According to HSE06 ΔSCF on r2SCAN+rVV10 geometries, an N atom (bonded to 2 C and Si, and to Hf of the surface) of intact adsorbed SiH3(NEt2) on OH-terminated m-HfO2(-111) (terminal OH: 2.3 nm⁻², bridging OH: 2.3 nm⁻²) (at a coverage of 0.76/nm²) (remark: not checked against measurements) has a core-level N 1s binding-energy shift (relative to N bonded to 2 C and Si in gaseous SiH3(NEt2)) of -0.88 eV.